First-principles data

In-substituted GaN (P63mc, Ga-site dopant fraction 2.78%, dopant concentration 1.2×10²¹ cm⁻³), periodic array of neutral dopants, at the undoped r2SCAN lattice, site symmetry 3m; r2SCAN meta-GGA (remark: not checked against measurements); mean nearest-neighbor distance of In: 2.098 Å; shortest nearest-neighbor distance of In: 2.094 Å; longest nearest-neighbor distance of In: 2.108 Å; displacement of In from the lattice site: 0.01 Å; mean nearest-neighbor distance of the replaced atom in the undoped host: 1.948 Å